low quartz (SiO₂), As_Si–As_Si complex, charge +1, spin 1/2, about C1 symmetry, nucleus: O with 1 Si at 1.66 Å and 1 As at 1.68 Å, 4.41 Å from the atom with the most spin
functional: PBEsol on HSE06 geometries
remark: this charge is never the stable one
isotropic ¹⁷O HFCC: -9.17 MHz
¹⁷O anisotropic hfi parameter (A∥ − a)/2: -3.28 MHz
quadrupolar coupling constant χ of oxygen-17: -7.97 MHz
N↑ − N↓ in the atom's Voronoi cell: 0.019 electrons

monoclinic HfO₂, Mo_Hf center, charge +1, spin 1/2, about C1 symmetry, nucleus: O with 1 Mo at 1.93 Å and 2 Hf at 2.13 to 2.21 Å, 1.93 Å from the atom with the most spin
functional: DD-PBE0 on HSE06 geometries
isotropic ¹⁷O HFCC: 0.29 MHz
¹⁷O anisotropic hfi parameter (A∥ − a)/2: -6.91 MHz
quadrupolar coupling constant χ of oxygen-17: -3.13 MHz
N↑ − N↓ in the atom's Voronoi cell: 0.033 electrons